When the reaction BuPO3H2 → O2P(OH)Bu* + H* (by O-H scission; BuPO3H2 = butylphosphonic acid) on bare Ru(0001) (1.01 nm² cell, gas at 10 Pa) is calculated with transition-state theory on r2SCAN+rVV10 (remark: this method missed its lab check on sticking probabilities), the log10 of net reaction events per site per second at 150 °C, disregarding competing reactions is 4.3, the log10 of net reaction events per site per second at 250 °C, disregarding competing reactions is 4.3, the log10 of net reaction events per site per second at 350 °C, disregarding competing reactions is 4.3 and the log10 of net reaction events per site per second at 450 °C, disregarding competing reactions is 4.2.